Simulation summary

- orthorhombic plutonium tribromide [No. 63]: OFR2 (remark: doubtful) DOS near E_F (about ±0.2 eV) 1.440 states/eV per atom, spin polarisation near the Fermi level 100 %